Relaxed structures from a DFT study of these cases:
- an O vacancy with added 2 F near the interface of HfO2 on Ge(001)
- an O vacancy near the interface of HfO2 on Ge(001)

They can include metastable forms and reference structures, such as a clean host or a free molecule. Learned potentials proposed many of the starting structures, and made any amorphous part.

A periodic cell (FGe88H4Hf37O86, charge -1), relaxed in r2SCAN:
216
Lattice="11.3521 0 0 0 11.3521 0 -0.0988 -0.4446 27.7928" pbc="T T T"
Ge 11.111 8.751 0.025
Ge 0.447 2.49 0.505
Ge 8.295 5.559 0.539
Ge 5.979 7.977 0.546
Ge 8.752 0.073 0.62
Ge 3.402 5.048 0.64
Ge 2.691 0.044 0.694
Ge 5.185 3.248 0.692
Ge 9.943 7.132 1.642
Ge 7.147 9.852 1.748
Ge 1.538 4.151 1.942
Ge 1.23 9.802 1.875
Ge 4.242 1.406 1.976
Ge 10.128 1.431 2.041
Ge 7.015 4.147 2.034
Ge 4.28 6.929 1.961
Ge 11.332 5.655 3.143
Ge 8.557 8.444 3.239
Ge 2.806 8.46 3.234
Ge 5.706 11.25 3.232
Ge 8.552 2.78 3.357
Ge 2.836 2.734 3.47
Ge 5.704 5.62 3.475
Ge 0.067 11.263 3.451
Ge 7.133 1.285 4.705
Ge 9.971 4.258 4.712
Ge 1.417 6.999 4.657
Ge 4.264 9.852 4.687
Ge 4.271 4.171 4.827
Ge 7.141 7.092 4.771
Ge 9.927 9.835 4.753
Ge 1.437 1.337 4.879
Ge 2.816 5.609 6.146
Ge 0.014 8.4 6.122
Ge 5.722 2.716 6.151
Ge -0.007 2.804 6.19
Ge 8.546 5.648 6.166
Ge 5.676 8.466 6.165
Ge 2.887 11.249 6.201
Ge 8.517 11.251 6.166
Ge 4.313 1.327 7.609
Ge 9.917 1.346 7.581
Ge 1.436 4.207 7.604
Ge 7.12 4.175 7.554
Ge 4.231 7.026 7.564
Ge 9.965 7.03 7.611
Ge 1.422 9.81 7.563
Ge 7.107 9.861 7.602
Ge -0.005 -0.111 8.964
Ge 5.711 -0.093 9.035
Ge 2.873 2.768 8.994
Ge 8.525 2.783 9.007
Ge 0.016 5.603 9.026
Ge 5.654 5.58 8.954
Ge 2.808 8.406 9.013
Ge 8.547 8.466 9.023
Ge 1.422 1.315 10.341
Ge 7.083 7.007 10.344
Ge 7.125 1.352 10.429
Ge 9.982 4.165 10.436
Ge 4.244 9.826 10.389
Ge 4.256 4.201 10.457
Ge 1.376 7.026 10.486
Ge 9.964 9.874 10.498
Ge 2.817 -0.09 11.76
Ge 0.043 2.674 11.823
Ge 5.695 2.747 11.841
Ge 8.544 5.654 11.757
Ge 5.637 8.37 11.774
Ge 8.581 0.013 11.894
Ge 2.751 5.564 11.886
Ge 0.008 8.45 11.983
Ge 7.301 4.076 13.148
Ge 7.056 9.894 13.091
Ge 4.173 1.35 13.188
Ge 1.333 4.131 13.317
Ge 4.198 6.963 13.252
Ge 1.5 9.908 13.336
Ge 10.05 1.335 13.421
Ge 9.902 6.98 13.366
Ge 5.899 5.613 14.308
Ge 5.504 -0.202 14.464
Ge 9.131 3.273 14.633
Ge 10.825 5.079 14.563
Ge 8.184 8.328 14.555
Ge 2.621 2.528 14.69
O 6.748 7.202 14.716
Ge 3.181 8.715 14.656
Ge 0.269 0.058 14.882
O 4.373 9.984 15.265
O 1.473 1.32 15.517
H 6.309 0.465 15.592
O 5.839 5.164 16.022
H 11.267 5.338 15.991
O 3.489 2.826 16.161
O 2.544 8.439 16.24
O 8.71 2.983 16.341
O 7.981 8.768 16.264
O 10.879 10.761 16.304
O 2.969 5.62 16.4
O 8.422 5.904 16.683
Hf 6.527 7.085 16.874
O -0.034 7.896 17.026
O 4.908 8.04 17.209
O 4.283 0.53 17.36
O 8.04 0.477 17.466
O 5.735 2.999 17.513
Hf 7.446 4.151 17.465
Hf 1.781 6.888 17.451
Hf 3.922 4.369 17.594
Hf 3.995 9.794 17.612
O 2.05 10.633 17.555
Hf 2.376 1.302 17.704
O 0.195 5.637 17.943
Hf 6.173 1.073 17.986
Hf 0.21 9.697 18.027
O 2.108 3.32 18.124
Hf 8.123 9.795 18.136
O 6.075 10.258 18.14
Hf 9.761 6.696 18.212
O 5.763 5.602 18.373
Hf 9.691 1.53 18.465
O 7.546 7.67 18.545
O 0.449 1.182 18.551
O 9.83 10.869 18.773
O 2.707 5.652 18.933
O 1.84 8.332 18.9
O 9.811 8.597 18.851
O 7.963 2.652 18.979
O 10.384 3.453 18.96
O 8.253 5.208 18.981
Hf 0.817 4.26 19.324
O 3.961 9.871 19.633
O 2.831 1.103 19.741
O 4.191 3.753 19.828
O 5.711 0.925 19.885
Hf 6.707 6.395 19.958
O 0.521 10.199 20.07
O 7.728 10.171 20.105
O 10.167 6.124 20.19
Hf 8.954 3.934 20.478
Hf 0.955 0.846 20.646
O 10.03 1.314 20.555
O 5.938 8.124 20.573
Hf 5.763 10.204 20.685
O 1.204 2.852 20.819
Hf 2.389 9.093 20.765
Hf 4.378 2.074 20.865
Hf 3.337 5.412 20.872
Hf 9.586 10.394 20.9
O 1.167 5.444 21.094
O 7.744 5.34 21.336
O 3.32 7.358 21.265
O 5.282 5.755 21.513
O 10.399 3.762 21.851
Hf 10.921 6.775 21.916
O 9.529 8.606 21.857
O 1.995 10.835 22.008
O 8.017 2.954 22.114
O 4.129 9.52 22.106
O 0.88 8.322 22.175
O 8.353 0.126 22.301
O 5.431 0.306 22.258
O 10.89 -0.121 22.352
O 5.327 3.101 22.425
O 2.985 4.222 22.439
Hf 5.086 7.722 22.446
O 3.222 1.694 22.473
Hf 0.948 3.869 22.65
Hf 9.679 1.816 22.716
O 6.695 9.279 22.684
Hf 6.707 4.472 22.84
O 9.394 6.491 23.199
Hf 3.652 -0.13 23.306
O 6.766 6.723 23.342
O 0.378 2.023 23.402
Hf 0.616 9.91 23.47
O 0.197 5.517 23.634
Hf 8.338 8.253 23.577
Hf 6.884 -0.06 23.735
F 2.59 6.417 23.831
Hf 3.887 3.19 23.926
O 9.666 3.386 24.431
O 4.761 7.63 24.448
O 10.315 9.097 24.4
O 2.465 9.854 24.379
O 5.072 4.741 24.538
O 9.136 0.978 24.557
O 6.653 1.76 24.715
O 1.895 3.714 24.657
O 7.539 4.568 24.74
O 5.043 10.526 24.69
O 3.134 1.416 24.919
Hf 9.612 5.414 24.894
O 7.931 9.908 24.867
O 0.256 -0.099 25.133
Hf 1.163 1.733 25.256
Hf 6.232 6.359 25.31
Hf 1.591 5.741 25.384
O 8.215 7.032 25.39
Hf 8.242 2.575 25.594
Hf 3.916 9.074 25.625
Hf 9.67 10.663 25.567
O 11.116 5.854 26.149
O 2.272 7.658 26.076
H 1.585 8.098 26.607
O -0.083 2.516 26.668
O 5.37 7.892 26.708
O 2.796 4.978 26.819
O 8.479 0.656 26.962
O 8.704 4.092 26.993
H 5.541 2.413 27.064
O 3.499 10.047 27.314
O 9.804 9.822 27.523
O 1.59 0.87 27.619
O 6.797 6.085 27.61

A periodic cell (FGe88H4Hf37O86, charge -1), relaxed in r2SCAN:
216
Lattice="11.3521 0 0 0 11.3521 0 -0.0988 -0.4446 27.7928" pbc="T T T"
Ge 0.331 2.367 0.448
Ge 5.814 7.936 0.515
Ge 11.106 8.72 0.457
Ge 5.063 3.221 0.608
Ge 3.227 4.994 0.586
Ge 8.102 5.493 0.567
Ge 8.807 11.209 0.683
Ge 2.643 11.339 0.662
Ge 9.808 6.988 1.68
Ge 7.065 9.755 1.714
Ge 4.185 1.368 1.928
Ge 1.431 4.042 1.911
Ge 4.152 6.861 1.93
Ge 6.876 4.049 2.043
Ge 1.275 9.856 2.015
Ge 10.07 1.357 2.065
Ge 11.278 5.567 3.145
Ge 8.473 8.39 3.244
Ge 5.659 11.215 3.188
Ge 8.47 2.714 3.345
Ge 2.758 8.378 3.284
Ge 2.764 2.663 3.438
Ge 5.601 5.577 3.452
Ge -0.005 11.247 3.532
Ge 7.062 1.236 4.7
Ge 9.897 4.202 4.7
Ge 1.34 6.938 4.668
Ge 4.232 9.826 4.674
Ge 4.188 4.118 4.802
Ge 7.069 7.027 4.757
Ge 9.852 9.781 4.764
Ge 1.412 1.308 4.91
Ge 5.666 2.694 6.133
Ge 2.768 5.57 6.138
Ge 11.314 8.366 6.125
Ge 11.305 2.786 6.187
Ge 8.499 5.614 6.158
Ge 5.646 8.446 6.152
Ge 2.87 11.219 6.21
Ge 8.465 11.228 6.16
Ge 7.072 4.153 7.537
Ge 4.197 7.002 7.534
Ge 1.392 9.784 7.547
Ge 4.289 1.314 7.615
Ge 9.881 1.327 7.563
Ge 1.393 4.194 7.606
Ge 9.921 7.006 7.611
Ge 7.074 9.845 7.598
Ge -0.022 -0.116 8.938
Ge 5.634 5.587 8.936
Ge 5.706 -0.092 9.035
Ge 2.85 2.772 8.985
Ge 8.503 2.782 8.98
Ge -0.002 5.611 9.029
Ge 2.797 8.393 8.988
Ge 8.527 8.468 9.018
Ge 1.406 1.311 10.312
Ge 7.06 7.023 10.332
Ge 7.135 1.361 10.422
Ge 4.239 4.221 10.437
Ge 9.953 4.172 10.412
Ge 4.242 9.812 10.359
Ge 1.378 7.044 10.482
Ge 9.963 9.882 10.487
Ge 2.83 -0.089 11.703
Ge 8.537 5.688 11.731
Ge 0.036 2.694 11.775
Ge 5.692 2.771 11.798
Ge 5.638 8.395 11.779
Ge 8.61 0.036 11.893
Ge 2.761 5.6 11.887
Ge 0.031 8.491 11.983
Ge 4.175 1.362 13.107
Ge 7.277 4.119 13.103
Ge 7.066 9.938 13.088
Ge 1.329 4.143 13.256
Ge 4.197 7.015 13.28
Ge 9.912 7.021 13.338
Ge 1.542 9.969 13.33
Ge 10.1 1.372 13.416
Ge 5.92 5.678 14.298
Ge 5.53 -0.115 14.443
Ge 9.117 3.316 14.548
Ge 10.829 5.1 14.5
Ge 2.706 2.609 14.597
Ge 8.233 8.401 14.554
O 6.809 7.254 14.711
Ge 3.233 8.811 14.676
Ge 0.427 0.199 14.892
O 4.407 10.092 15.275
O 1.64 1.431 15.547
H 6.315 0.586 15.563
O 3.888 3.242 15.665
H 11.289 5.342 15.925
O 5.906 5.252 16.021
O 8.654 3.041 16.227
O 3.07 5.8 16.225
O 2.602 8.535 16.257
O 8.084 8.85 16.271
O 11.053 10.835 16.29
O 8.518 5.966 16.644
Hf 6.647 7.16 16.871
O 0.027 7.925 17
O 5.057 8.18 17.171
Hf 4.079 4.493 17.319
Hf 7.498 4.198 17.428
Hf 1.888 6.934 17.408
O 4.394 0.641 17.501
O 5.793 3.07 17.509
O 8.132 0.525 17.556
O 2.17 10.678 17.557
Hf 4.127 9.876 17.692
O 0.328 5.632 17.841
O 2.381 3.292 17.857
Hf 2.46 1.259 18.025
Hf 0.367 9.74 17.959
Hf 6.3 1.207 18.138
Hf 9.893 6.704 18.124
Hf 8.206 9.876 18.216
O 5.848 5.706 18.343
O 6.196 10.354 18.314
O 7.687 7.751 18.533
Hf 9.757 1.555 18.602
O 0.515 1.345 18.666
O 10.452 3.541 18.843
O 2.886 5.606 18.756
O 9.993 10.875 18.794
O 7.999 2.705 18.927
O 8.285 5.248 18.936
O 1.95 8.361 18.862
O 10.007 8.586 18.944
Hf 1.004 4.169 19.104
O 4.038 9.912 19.691
Hf 6.817 6.491 19.947
O 5.852 0.978 20.037
O 2.863 1.084 19.974
O 4.264 3.663 19.988
O 10.226 6.102 20.031
O 0.746 10.343 19.964
O 7.976 10.138 20.225
Hf 9.125 4.077 20.405
O 10.017 1.641 20.648
O 6.02 8.207 20.57
O 1.191 2.9 20.745
O 1.329 5.363 20.799
Hf 3.427 5.383 20.753
Hf 2.439 9.1 20.791
Hf 10.006 9.699 20.751
Hf 5.94 10.269 20.779
Hf 0.858 0.9 20.907
Hf 4.453 2.042 21.076
O 3.44 7.351 21.085
O 7.921 5.518 21.318
O 5.397 5.759 21.433
O 0.226 8.467 21.581
O 9.124 8.193 21.832
O 10.447 4.379 21.901
Hf 10.678 6.607 21.917
O 8.06 3.108 21.975
O 4.12 9.579 22.118
O 1.897 10.828 22.129
O 10.697 10.994 22.189
O 5.311 0.373 22.391
Hf 5.057 7.778 22.388
O 7.981 0.36 22.529
Hf 0.971 3.988 22.482
O 3.099 1.792 22.552
O 3.015 4.503 22.562
Hf 9.382 1.673 22.668
O 5.298 3.178 22.695
Hf 6.777 4.551 22.704
O 6.624 9.297 22.763
F 2.066 8.277 22.948
O 0.252 1.975 23.058
Hf 3.533 -0.091 23.413
O 0.68 5.895 23.386
O 6.65 6.735 23.364
Hf 0.643 9.693 23.42
O 9.401 6.354 23.496
Hf 8.235 8.139 23.68
Hf 6.669 -0.18 23.945
Hf 3.704 3.307 24.044
O 4.513 7.516 24.338
O 10.278 8.945 24.33
O 9.421 3.363 24.451
O 1.599 3.708 24.546
O 2.36 10.03 24.544
O 9.418 0.89 24.648
O 7.178 4.636 24.669
O 4.883 10.47 24.767
O 7.944 9.854 24.922
O 0.249 -0.229 24.975
O 2.879 1.49 24.969
O 6.816 1.554 25.049
Hf 0.885 1.721 25.006
O 4.607 4.762 25.052
Hf 9.163 5.33 25.156
Hf 1.325 5.764 25.346
Hf 5.932 6.294 25.297
O 7.967 7.004 25.535
Hf 3.579 8.868 25.612
Hf 9.747 10.484 25.554
Hf 8.454 2.247 25.81
O 2.073 7.535 25.755
O 10.893 5.729 26.084
O 11.007 2.283 26.609
O 5.162 7.788 26.682
O 2.357 4.877 26.881
O 8.606 0.433 27.029
H 5.482 2.349 27.02
O 8.534 4.072 26.979
H 0.428 7.924 26.984
O 3.379 9.833 27.383
O 1.432 0.715 27.633
O 9.899 9.629 27.578
O 6.621 6.014 27.67

A periodic cell (FGe88H4Hf37O86, charge +1), relaxed in r2SCAN:
216
Lattice="11.3521 0 0 0 11.3521 0 -0.0988 -0.4446 27.7928" pbc="T T T"
Ge 10.947 8.298 0.037
Ge 0.427 2.416 0.519
Ge 8.179 5.481 0.537
Ge 5.922 7.911 0.544
Ge 2.723 0.043 0.622
Ge 5.09 3.14 0.604
Ge 8.885 11.029 0.602
Ge 3.332 4.977 0.702
Ge 1.32 9.64 1.642
Ge 9.802 6.891 1.753
Ge 7.147 9.694 1.762
Ge 10.145 1.215 1.975
Ge 4.228 1.341 2.003
Ge 1.521 4.021 2.001
Ge 6.957 3.965 1.961
Ge 4.306 6.797 1.995
Ge 11.331 5.517 3.189
Ge 2.803 8.331 3.184
Ge 5.721 11.163 3.205
Ge 8.549 2.608 3.269
Ge 8.527 8.342 3.296
Ge 0.103 11.054 3.344
Ge 2.84 2.636 3.516
Ge 5.734 5.47 3.463
Ge 4.262 9.755 4.642
Ge 7.131 1.191 4.693
Ge 9.937 4.097 4.682
Ge 1.406 6.919 4.652
Ge 9.95 9.732 4.744
Ge 1.447 1.162 4.829
Ge 4.279 4.081 4.846
Ge 7.14 6.939 4.787
Ge -0.007 2.655 6.141
Ge 2.821 5.536 6.139
Ge 0.018 8.311 6.131
Ge 5.671 8.364 6.135
Ge 8.533 11.168 6.143
Ge 5.732 2.627 6.154
Ge 8.56 5.517 6.167
Ge 2.908 11.14 6.19
Ge 4.317 1.241 7.6
Ge 9.915 1.26 7.578
Ge 1.433 4.103 7.559
Ge 7.12 4.088 7.561
Ge 9.968 6.932 7.602
Ge 4.228 6.955 7.563
Ge 1.43 9.73 7.559
Ge 7.11 9.775 7.571
Ge 5.662 5.516 8.947
Ge 2.878 2.697 8.979
Ge 8.536 2.715 9.005
Ge 0.03 5.514 9.004
Ge 2.816 8.344 9.014
Ge 8.546 8.386 9.006
Ge 0.007 11.173 8.955
Ge 5.725 11.187 9.02
Ge 1.421 1.261 10.336
Ge 7.081 6.946 10.346
Ge 7.129 1.297 10.418
Ge 4.261 4.147 10.444
Ge 9.984 4.111 10.43
Ge 4.246 9.778 10.386
Ge 1.38 6.963 10.468
Ge 9.967 9.813 10.48
Ge 2.826 -0.122 11.761
Ge 0.046 2.633 11.815
Ge 5.712 2.712 11.834
Ge 8.555 5.608 11.761
Ge 5.637 8.327 11.767
Ge 8.593 -0.028 11.874
Ge 2.765 5.526 11.874
Ge 0.014 8.4 11.97
Ge 7.057 9.868 13.06
Ge 4.182 1.336 13.182
Ge 7.309 4.045 13.169
Ge 1.336 4.106 13.293
Ge 4.191 6.941 13.256
Ge 1.494 9.879 13.329
Ge 10.047 1.311 13.414
Ge 9.905 6.954 13.367
Ge 5.913 5.615 14.303
Ge 5.517 -0.217 14.436
Ge 8.191 8.335 14.54
Ge 10.846 5.059 14.561
Ge 2.633 2.536 14.68
Ge 9.155 3.252 14.659
O 6.745 7.22 14.695
Ge 3.177 8.71 14.663
Ge 0.275 0.062 14.868
O 4.362 9.998 15.242
O 1.475 1.333 15.501
H 6.328 0.434 15.57
O 5.853 5.201 16.026
H -0.056 5.313 15.989
O 3.427 2.884 16.19
O 7.963 8.817 16.242
O 2.535 8.503 16.264
O 10.864 10.824 16.308
O 8.782 3.009 16.405
O 2.972 5.699 16.451
O 8.418 5.955 16.658
Hf 6.51 7.146 16.848
O -0.052 7.96 17.013
O 4.913 8.118 17.197
O 4.268 0.588 17.316
O 8.004 0.542 17.414
Hf 7.449 4.22 17.443
O 5.721 3.074 17.519
Hf 1.752 6.957 17.475
Hf 3.902 4.434 17.628
Hf 3.968 9.865 17.575
O 2.03 10.714 17.566
Hf 2.36 1.389 17.675
Hf 6.144 1.141 17.944
O 0.174 5.705 17.957
Hf 0.187 9.78 18.023
Hf 8.112 9.884 18.11
O 2.093 3.403 18.17
Hf 9.748 6.803 18.151
O 6.052 10.323 18.191
Hf 9.67 1.644 18.383
O 5.745 5.677 18.367
O 0.441 1.294 18.546
O 7.554 7.731 18.516
O 9.787 8.72 18.789
O 9.803 11.003 18.761
O 1.776 8.407 18.922
O 7.961 2.707 18.976
O 10.384 3.543 18.981
O 8.25 5.259 18.965
O 2.65 5.734 18.993
Hf 0.807 4.355 19.367
O 3.917 9.949 19.595
O 2.826 1.214 19.732
O 5.695 1.025 19.848
O 4.173 3.863 19.863
Hf 6.707 6.477 19.92
O 10.136 6.324 20.142
O 0.477 10.313 20.074
O 7.733 10.278 20.092
Hf 8.933 3.976 20.461
O 5.923 8.215 20.517
Hf 0.954 0.98 20.612
O 10.027 1.445 20.558
Hf 5.746 10.301 20.597
Hf 2.365 9.193 20.749
Hf 4.38 2.164 20.856
O 1.196 2.981 20.9
Hf 3.311 5.513 20.913
Hf 9.588 10.545 20.867
O 1.096 5.589 21.196
O 7.742 5.417 21.304
O 3.295 7.458 21.302
O 5.272 5.86 21.501
Hf 10.84 6.948 21.848
O 9.501 8.709 21.806
O 10.381 3.925 21.869
O 1.985 10.943 21.994
O 8.007 3.045 22.137
O 4.13 9.642 22.061
O 5.419 0.43 22.212
O 0.857 8.432 22.154
O 8.367 0.253 22.305
O 10.889 0.012 22.361
O 5.289 3.241 22.425
Hf 5.1 7.848 22.392
O 3.219 1.818 22.473
O 2.92 4.397 22.531
O 6.686 9.39 22.624
Hf 9.701 1.909 22.706
Hf 0.886 4.037 22.744
Hf 6.695 4.586 22.796
O 9.377 6.574 23.189
Hf 3.647 -0.023 23.261
O 6.762 6.825 23.311
Hf 0.624 10.02 23.449
O 0.367 2.174 23.458
Hf 8.308 8.38 23.511
Hf 6.863 0.07 23.684
Hf 3.855 3.299 23.939
O 0.133 5.618 23.986
F 2.535 6.641 23.977
O 10.323 9.162 24.328
O 9.681 3.6 24.415
O 4.788 7.771 24.409
O 2.485 9.917 24.364
O 9.186 1.134 24.609
O 5.043 4.849 24.597
O 5.058 10.656 24.645
O 6.672 1.882 24.688
O 7.545 4.711 24.702
O 1.911 3.864 24.768
O 7.939 10.021 24.768
O 3.121 1.514 24.91
Hf 9.531 5.629 24.934
O 0.269 -0.017 25.121
Hf 1.163 1.828 25.282
Hf 6.182 6.469 25.279
O 8.18 7.169 25.384
Hf 8.257 2.776 25.489
Hf 1.571 5.953 25.482
Hf 9.678 10.715 25.519
Hf 3.957 9.21 25.583
O 2.361 7.802 26.268
O 11.065 6.692 26.416
O -0.086 2.581 26.721
O 5.308 7.888 26.718
O 8.781 4.24 26.924
O 8.569 0.315 27.024
H 5.438 2.285 26.981
O 2.538 5.177 27.031
H 2.533 7.657 27.205
O 9.896 9.404 27.349
O 3.696 10.176 27.302
O 1.603 0.865 27.573
O 6.763 6.061 27.569

A periodic cell (FGe88H4Hf37O86, charge +1), relaxed in HSE06:
216
Lattice="11.3521 0 0 0 11.3521 0 -0.0988 -0.4446 27.7928" pbc="T T T"
Ge 0.345 2.426 0.471
Ge 8.182 5.517 0.513
Ge 11.109 8.749 0.488
Ge 5.091 3.278 0.603
Ge 3.279 5.077 0.569
Ge 5.934 7.949 0.557
Ge 2.664 0.096 0.652
Ge 8.842 11.237 0.696
Ge 9.831 7.015 1.701
Ge 7.12 9.797 1.759
Ge 4.223 1.431 1.938
Ge 1.468 4.116 1.883
Ge 4.221 6.898 1.941
Ge 6.933 4.096 2.007
Ge 1.321 9.907 1.981
Ge 10.106 1.384 2.079
Ge 11.314 5.61 3.15
Ge 5.686 11.259 3.197
Ge 8.504 2.757 3.335
Ge 2.809 8.431 3.265
Ge 8.514 8.418 3.275
Ge 2.793 2.731 3.428
Ge 5.667 5.608 3.448
Ge 0.044 11.274 3.528
Ge 7.1 1.281 4.694
Ge 9.931 4.237 4.696
Ge 1.384 6.988 4.653
Ge 4.261 9.867 4.676
Ge 4.234 4.163 4.796
Ge 7.104 7.06 4.773
Ge 9.902 9.815 4.771
Ge 1.445 1.354 4.897
Ge 5.699 2.727 6.13
Ge 2.807 5.616 6.126
Ge 0.005 8.397 6.127
Ge 2.895 -0.093 6.203
Ge 8.502 -0.085 6.152
Ge -0.022 2.816 6.18
Ge 8.534 5.641 6.161
Ge 5.669 8.479 6.15
Ge 7.105 4.181 7.539
Ge 4.221 7.043 7.54
Ge 4.315 1.346 7.604
Ge 9.909 1.36 7.566
Ge 1.428 4.225 7.581
Ge 9.956 7.033 7.604
Ge 1.422 9.821 7.55
Ge 7.103 9.88 7.58
Ge 0 -0.087 8.94
Ge 5.654 5.61 8.928
Ge 5.726 -0.067 9.016
Ge 2.87 2.799 8.969
Ge 8.529 2.809 8.989
Ge 0.032 5.628 9.009
Ge 2.821 8.431 9
Ge 8.55 8.498 8.993
Ge 1.433 1.341 10.311
Ge 7.082 7.054 10.305
Ge 7.138 1.379 10.409
Ge 4.251 4.242 10.425
Ge 9.999 4.196 10.409
Ge 4.267 9.857 10.367
Ge 1.396 7.054 10.47
Ge 9.971 9.903 10.469
Ge 2.855 -0.041 11.723
Ge 8.572 5.727 11.691
Ge 0.067 2.708 11.79
Ge 5.695 2.791 11.786
Ge 5.66 8.414 11.761
Ge 8.602 0.049 11.87
Ge 2.78 5.61 11.883
Ge 0.036 8.498 11.946
Ge 7.31 4.145 13.033
Ge 7.073 9.947 13.08
Ge 4.199 1.409 13.163
Ge 1.359 4.16 13.29
Ge 4.226 7.026 13.255
Ge 9.928 7.038 13.317
Ge 1.54 9.959 13.281
Ge 10.078 1.375 13.383
Ge 5.97 5.689 14.261
Ge 5.519 -0.143 14.449
Ge 9.105 3.329 14.503
Ge 10.823 5.11 14.488
Ge 8.247 8.409 14.536
Ge 2.654 2.573 14.688
O 6.819 7.272 14.685
Ge 3.202 8.79 14.654
Ge 0.343 0.119 14.818
O 4.344 10.095 15.254
O 1.523 1.362 15.502
H 6.319 0.512 15.589
H 11.253 5.363 15.919
O 5.952 5.222 15.971
O 3.511 2.868 16.167
O 8.569 3.079 16.165
O 2.557 8.468 16.227
O 11.029 10.718 16.211
O 8.067 8.849 16.258
O 3.039 5.672 16.389
O 8.494 6.012 16.656
Hf 6.604 7.154 16.821
O -0.04 7.935 17.061
O 5.049 8.223 17.115
Hf 7.455 4.22 17.371
Hf 1.827 6.916 17.42
O 8.105 0.515 17.543
O 4.38 0.61 17.456
O 2.146 10.697 17.545
O 5.748 3.091 17.552
Hf 3.949 4.42 17.593
Hf 4.08 9.893 17.642
Hf 2.432 1.363 17.737
O 0.229 5.651 17.852
Hf 0.343 9.745 17.944
Hf 6.278 1.203 18.078
O 2.174 3.369 18.146
Hf 9.822 6.736 18.175
Hf 8.155 9.843 18.153
O 5.75 5.726 18.315
O 6.166 10.354 18.336
O 7.621 7.756 18.52
O 0.511 1.218 18.595
Hf 9.757 1.481 18.625
O 9.962 10.788 18.634
O 7.991 2.688 18.933
O 10.396 3.424 18.948
O 8.225 5.274 18.905
O 2.748 5.706 18.917
O 1.938 8.375 18.852
O 9.962 8.544 19.105
Hf 0.807 4.311 19.272
O 4.021 9.925 19.66
O 2.877 1.135 19.8
O 4.225 3.793 19.923
Hf 6.713 6.489 19.895
O 5.808 1.017 19.974
O 0.648 10.267 20.027
O 10.226 5.93 20.097
O 7.927 10.235 20.182
Hf 8.966 4.059 20.389
O 5.953 8.214 20.542
O 10.115 1.189 20.647
Hf 1.025 0.903 20.743
Hf 2.431 9.13 20.726
Hf 9.887 9.989 20.73
Hf 5.888 10.284 20.675
O 1.226 2.906 20.756
Hf 4.416 2.112 20.93
Hf 3.326 5.446 20.87
O 1.191 5.419 21.01
O 7.784 5.499 21.274
O 3.302 7.385 21.327
O 5.299 5.817 21.46
O 10.362 3.833 21.84
O 9.401 8.325 21.826
Hf 10.841 6.641 21.881
O 0.758 8.245 21.938
O 7.955 3.093 21.969
O 4.097 9.585 22.119
O 1.913 10.787 22.128
O 5.332 0.395 22.311
O 3.096 1.793 22.425
Hf 5.089 7.81 22.402
O 10.696 10.73 22.419
O 8.132 0.439 22.547
O 5.239 3.175 22.603
Hf 0.909 3.83 22.565
O 2.929 4.475 22.613
Hf 9.503 1.844 22.703
Hf 6.71 4.55 22.708
O 6.673 9.336 22.692
O 0.32 1.859 23.133
Hf 3.583 -0.029 23.257
O 9.389 6.364 23.319
O 6.676 6.779 23.34
O 0.408 5.589 23.451
Hf 0.551 9.578 23.489
Hf 8.311 8.176 23.6
Hf 6.775 -0.106 23.83
Hf 3.716 3.287 24.014
O 9.489 3.371 24.401
O 4.574 7.566 24.377
O 10.236 8.883 24.436
F 2.51 9.863 24.385
O 1.506 7.662 24.521
O 7.28 4.685 24.627
O 9.653 0.943 24.681
O 1.643 3.638 24.652
O 4.9 10.536 24.718
O 2.896 1.363 24.84
O 4.738 4.758 24.871
O 7.967 9.912 24.855
O 6.986 1.563 25
Hf 9.275 5.362 25.025
O 0.393 -0.4 25.118
Hf 0.89 1.597 25.079
Hf 1.335 5.758 25.314
Hf 6.054 6.306 25.275
O 8.065 7.029 25.438
Hf 9.751 10.49 25.577
Hf 3.959 9.022 25.686
Hf 8.594 2.261 25.834
O 2.177 7.754 25.808
O 10.948 5.716 26.1
O 10.98 2.281 26.634
O 5.319 7.889 26.707
O 2.537 5.121 26.842
O 8.607 4.121 26.911
O 8.629 0.426 27.014
H 5.483 2.398 27.005
H 0.363 7.908 27.004
O 3.408 10.014 27.3
O 1.496 0.846 27.597
O 6.712 6.065 27.614
O 9.904 9.643 27.592
